Simulation summary

With HSE06 on r²SCAN geometries, we obtain for an Ga atom inserted into amorphous ZrO2 (q = +3, midgap Fermi level, mean over the most stable site in each supercell) (remark: not checked against measurements; a learned potential made the glass) a solution energy (against a free Ga atom) of -4.85 eV.
With ωB97M-V//ωB97X-D3(BJ), we obtain for gaseous Co(SiH3)(CO)3 (name: tricarbonyl(silyl)cobalt) a share of the extra electron's orbital in the rearranged anion that lies outside the free atoms' occupied shells of 5 % and a root-mean-square radius of the extra electron's orbital in the rearranged anion of 2.0 Å.